Simulation summary

r2SCAN+rVV10 gives a free-standing (101) film of 6 cation layers cut from tetragonal (P42/nmc) HfO2 (indexed on a 3.6 × 3.6 × 5.2 Å cell, with 2 H2O taken up on each face, doped with 2 Al for Hf and 1 O vacancy per 45 Å² cell, dopants in the second cation layer at the face with the lower vacuum level before doping) (remark: not checked against measurements; includes the doped film's leaving its phase; sensitive to the arrangement of H) a doping-induced shift in the vacuum-level offset (high-E_vac side minus low-E_vac side, as assigned before doping) of 2.58 eV.
r2SCAN+rVV10 predicts that a free-standing (-111) film of 6 cation layers cut from monoclinic (P21/c) Hf0.5Zr0.5O2 (Hf and Zr in alternate planes, with 2 H2O taken up on each face, doped with 2 N for O and 1 O vacancy per 44 Å² cell, dopants in the outermost cation layer at the face with the higher vacuum level before doping) (remark: not checked against measurements; sensitive to the arrangement of H) has a doping-induced shift in the vacuum-level offset (high-E_vac side minus low-E_vac side, as assigned before doping) of -0.85 eV.